DFT results

surface reaction Rh(CH₃)(PF₃)₂(ads) + H(ads) → Rh(PF₃)₂(ads) + CH₄(ads) on Rh(100) by RPBE//rev-vdW-DF2 (remark: a bond is so stretched that an adsorbate may be little more than its pieces; the barrier may be far too high, as the path may not begin at the reactant's lowest pose) -> activation barrier from the separately adsorbed reactants 0.53 eV
Sc(Me-amd)3 adsorbed on Sc/Si-terminated ScSi(010) (axes c < a < b), Me-amd: N,N'-dimethylacetamidinate by rev-vdW-DF2 (remark: this method missed its lab check on binding energies) -> harmonic free energy of adsorption at 10 Pa (200 °C) -2.15 eV, harmonic free energy of adsorption at 10 Pa (300 °C) -1.76 eV, harmonic free energy of adsorption at 10 Pa (400 °C) -1.37 eV
reaction RuCp2* → Ru(Cp)* + (Cp)* on Al/Ru-terminated RuAl(110) by harmonic transition-state theory on r2SCAN+rVV10//rev-vdW-DF2 (remark: the same calculation in rev-vdW-DF2 missed its lab check on barriers; the path may rise further; only an estimate, as no saddle converged; the slab's lower magnetic state isn't used) -> log10 of the forward rate constant in s⁻¹ (200 °C) -5.6, log10 of the forward rate constant in s⁻¹ (300 °C) -2.4, log10 of the forward rate constant in s⁻¹ (400 °C) -0.2, log10 of the backward rate constant in s⁻¹ (300 °C, per site at unit coverages) -21.0, log10 of the reaction probability per collision from the gas (300 °C) -10.1
amorphous Ga-Zn oxide (Ga:Zn = 5:1), O atom (bonded to 2 Ga and 2 Zn; 2.59 Å from the defect) at an O vacancy holding two H (charge +2; as one H on metal and a hydroxyl; the missing O was bonded to 2 Ga and 1 Zn; nearest metals Ga at 1.8 Å, Ga at 2.1 Å, Zn at 2.5 Å, Ga at 2.9 Å and Ga at 3.1 Å) by r2SCAN meta-GGA (remark: such values missed their lab check; a learned potential made the glass) -> quadrupole coupling C_Q of ¹⁷O 3.45 MHz, field-gradient asymmetry η 0.70
SiHCl2 adsorbed on Si-terminated TaSi2(10-12) precovered with 3.9 N(CH3)2 per nm², 1.53 nm² cell by rev-vdW-DF2 (remark: the layer rearranges into a higher form than its reference, and a lower one may exist) -> net Bader charge on the adsorbate -0.59 e, work function change on adsorption 0.52 eV, highest harmonic wavenumber of the adsorbate 2110 cm-1
rutile SnO₂, C at the O position, μ_tot(q = 0) = 0 μB, μ_tot(q = -1) = 1 μB by HSE06 hybrid DFT (remark: one charge is never the lowest (negative U); a lower electronic state was found) -> transition level above valence band (0/-1) 2.10 eV, transition level below conduction band (0/-1) 0.76 eV
an O vacancy in amorphous In-Zn oxide (In:Zn = 1:2), 156-atom sample no. 5 by r2SCAN meta-GGA (remark: a learned potential made the glass; not checked against measurements; corrected for the glass's own relaxation) -> long-range migration barrier from the deepest site (charge +2) 1.33 eV
TaN (P6̄2m), Zn at the Ta position, most stable of the symmetry-inequivalent sites by r2SCAN meta-GGA (remark: not checked against measurements; may not be converged with the cell's size) -> solution energy (against bulk Zn and bulk Ta) 3.14 eV
Mg at the bcc Mo Σ11 (113)[11̄0] symmetric tilt boundary, solute on the Mo site 3.1 Å away from the interface plane, boundary area of 0.99 nm² per solute atom by r2SCAN meta-GGA (remark: this method missed its lab check) -> segregation energy from a substitutional site in bulk Mo (negative if bound) -0.16 eV
a-InGaZnO (In:Ga:Zn = 1:4:1), O atom (bonded to 1 In and 2 Ga; 2.84 Å from the defect) at an O vacancy (charge 0; the missing O was bonded to 3 Ga; nearest metals Ga at 1.2 Å, Ga at 1.7 Å, Ga at 3.0 Å, Zn at 3.1 Å and Ga at 3.5 Å) by HSE06 on r2SCAN geometries (remark: such values missed their lab check; a learned potential made the glass) -> quadrupole coupling C_Q of ¹⁷O 5.04 MHz
baddeleyite (ZrO₂), La at the Zr position next to Si at the Zr position, net charge -1 e by r2SCAN meta-GGA -> Bader charge of O (mean over 2 atoms 3.6 Å from the defect's centre) -1.34 e, Bader charge of O (one atom 3.8 Å from the defect's centre) -1.29 e, Bader charge of Zr (one atom 3.8 Å from the defect's centre) 2.63 e, Bader charge of O (one atom 3.9 Å from the defect's centre) -1.35 e, Bader charge of O (one atom 4.1 Å from the defect's centre) -1.31 e, Bader charge of Zr (one atom 4.5 Å from the defect's centre) 2.66 e
unmodified nickel (111), ordered monolayer of the sulfonic acid C8H18O3S (R-SO3H → RSO3* + ½ H2, R = octyl), packing density 4.81 molecules/nm², 1 per supercell by rev-vdW-DF2 -> number of gauche bonds in the tails 0 per cell, mean number of bonds to the surface 2 per molecule, mean bond length from the molecule's O to the surface's Ni 1.96 Å
(112̄0) face of 4H-SiC terminated by hydrogen, reaction NH3(g) + H* → NH2* + H2(g) (exchange with a surface group; the two bonds swap partners) at a surface Si atom, simulation box cross-sectional area: 1.07 nm2 by r2SCAN+rVV10 (remark: not checked against measurements) -> activation barrier (from the adsorbed state) 2.28 eV, transition-state energy (relative to the separated reactants) 2.10 eV, reverse barrier (from the adsorbed products) 2.56 eV, overall barrier (largest rise from any state to a later one, desorption included) 2.28 eV
bare Cu(111), reaction OH* → O* + H* (ligand's decomposition on a metal; following H2O → OH* + H), 0.88 nm² cell by r2SCAN+rVV10 (remark: not checked against measurements) -> activation barrier 1.69 eV, reverse barrier 1.06 eV
CH₂OH* on Cl-precovered Ir(111), 7.8 Cl nm⁻², slab area 1.03 × 10⁻¹⁴ cm² per cell by optB88-vdW//rev-vdW-DF2 (remark: the same calculation in rev-vdW-DF2 missed its lab check on clean surfaces; the layer rearranges into a higher form than its reference, and a lower one may exist; the search may have missed a lower arrangement of the layer) -> formation energy (against CH4(g), H2O(g) and H2(g)) 1.17 eV, change in adsorption energy from the clean surface (positive if weaker) 0.43 eV
β-Si₃N₄(0001) with surface densities of 6.0 nm⁻² for NH₂ and 6.0 nm⁻² for NH, band of the N-H stretch of weakly hydrogen-bonded NH2 bonded to Hf and Si (the lower in wavenumber of 2 such; one mode per cell) at the reacting site after the step N-H* + HfBr4 → N-HfBr3* + HBr, computational cell 1.5 nm² in area by DFT (PBEsol) (remark: not checked against measurements; the product may have lower forms) -> infrared intensity (per cell, field normal to the surface) 44 km/mol
interstitial Rh in amorphous SrTiO₃, EF at midgap by r2SCAN+rVV10 on r2SCAN geometries (remark: not checked against measurements; a learned potential made the glass) -> most stable charge state 1 e
amorphous In-Ga-Zn oxide (In:Ga:Zn = 4:1:1), In atom (bonded to 6 O; 3.89 Å from the defect) at an O vacancy holding one H (charge -1; as H on metal; the missing O was bonded to 4 In; nearest metals In at 1.6 Å, In at 2.0 Å, In at 2.3 Å, In at 2.7 Å and In at 3.8 Å) by HSE06 on r2SCAN geometries (remark: such values missed their lab check, which had only other elements; a learned potential made the glass; it may ionize in a larger cell; metals trap two of the electrons, and in HSE06 such forms are almost never as stable as charge +1) -> quadrupole coupling C_Q of ¹¹⁵In -212 MHz
a-InGaZnO (In:Ga:Zn = 2:1:1), In atom (with a share of the trapped electrons; neighbours O at 2.06, 2.14 and 2.16 Å; nearest metal Ga at 2.66 Å; 1.77 Å from the defect) at an O vacancy with one H 2.3 Å away (charge -1; as H on metal; the missing O was bonded to 1 In, 1 Ga and 1 Zn; the metals nearest to the vacant site are Ga at 1.6 Å, In at 1.8 Å, Zn at 2.6 Å, Zn at 2.9 Å and Ga at 3.4 Å) by LAK ΔSCF on r2SCAN geometries (remark: not checked against measurements; a learned potential made the glass; metals trap two of the electrons, and in HSE06 such forms are almost never as stable as charge +1; without the cell's charged background, about 0.2 eV higher per unit of positive charge) -> core-level In 3d binding-energy shift (relative to its element's mean in the defect-free film) -0.44 eV
zinc blende ZnS, interstitial C atom by r2SCAN with HSE06 band edges (remark: a lower state may be missing) -> highest stable charge 3 e, lowest stable charge -2 e
cristobalite-like GeSe₂ (I4̄2d), B at the Se position by HSE06 hybrid DFT (remark: a further charge may be stable) -> highest stable charge 0.00 e, lowest stable charge -3 e
(100) face of β-ZrF₄, ligand transfer F* + CH3COOH → CH3COO* + HF, which hands CH3COO to a top Zr atom (originally bonded to 6 F), periodic surface cell, 1.54 nm² in area by transition-state theory on r2SCAN+rVV10 (remark: this method missed its lab check on barriers; a lower path may exist; the products lie above the transition state) -> log10 of the rate constant of crossing the barrier in s⁻¹ (from the adsorbed state, 150 °C) 0.0, log10 of the rate constant of crossing the barrier in s⁻¹ (from the adsorbed state, 250 °C) 2.4, log10 of the rate constant of crossing the barrier in s⁻¹ (from the adsorbed state, 350 °C) 4.1
Re single atom on a free-standing 1H-MoSe₂ monolayer with a single O-for-Se substitution in the top Se layer, saddle-point geometry for through-sheet diffusion by r2SCAN+rVV10 -> height above the sheet's mid-plane 1.90 Å, Bader charge of Re 0.65 e, Hirshfeld moment of Re 0.36 μB, net spin moment 1 μB, shortest Re-O distance 2.06 Å, shortest Re-Mo distance 2.20 Å
vacant Ge site near the boundary between GeO₂ and a Ge(001) substrate, 5.1 Å into the Ge from interface 1, Ge coordination 4 by HSE06 hybrid DFT (remark: one site in one model; one charge is only metastable; not converged with the cell's size; this method missed its lab check) -> transition level above valence band of amorphous GeO2 (-2/-3) 4.32 eV, transition level below conduction band of amorphous GeO2 (-2/-3) 0.86 eV